DFT results

crystal; space group; system; functional; remark; heat of formation [eV per atom]; expt.
YHo₃N₄; Pm3̄m, cubic; -; GGA-PBEsol; -; -1.7; -
Hf₄ZrAl₃; P6̄m2, hexagonal; -; SevenNet-0 (machine-learned potential); -; -0.3; -
Bi₃SbAs₂Se₃Te₆; -; 2D slab; rVV10; doubtful: it includes the strain energy of another functional's geometry; 0.0; -
Ga₃PSb₂; I4̄m2, tetragonal; -; PBEsol+D3; doubtful: it includes the strain energy of another functional's geometry; -0.1; -
pyrochlore Nd₂Zr₂O₇; -; -; MACE-MPA-0 (machine-learned potential); -; -3.6; formation enthalpy -967.24 kcal/mol, or -3.8131 eV/atom (298 K)
Au₂Cu₃Al₅; C2/m, monoclinic; -; GGA-PBE; -; -0.3; -
AuCuAl₂; P2₁/m, monoclinic; -; PET-MAD-S 1.6 (machine-learned potential); -; -0.2; -
chalcopyrite AgGaTe₂; -; -; WC; doubtful: it includes the strain energy of another functional's geometry; -0.2; formation enthalpy -140.2 kJ/mol